With DFT (r2SCAN), we obtain for Ca₃LaCd₄Si₄ (calcium lanthanum cadmium silicide) (space group C2/m) a mean distance from La to its 12 nearest neighbours of 3.320 Å and a mean distance from Ca to its 12 nearest neighbours of 3.302 Å.

With DFT (r2SCAN), we obtain for CaLa₃Cd₄Si₄ (calcium lanthanum cadmium silicide) (space group C2/m) a mean distance from La to its 12 nearest neighbours of 3.361 Å and a mean distance from Ca to its 12 nearest neighbours of 3.367 Å.